We ran LDA+U+SOC on HoBi2O4Cl in No. 123 and found that its total magnetic moment per atom is 0.48 μB per atom.
We ran HSE06+D3(BJ) on VPt3Se6Te2 in No. 156 (+2% [11-20] uniaxial strain, lateral dimensions fixed) and found that its total magnetic moment per atom is 0.14 μB per atom.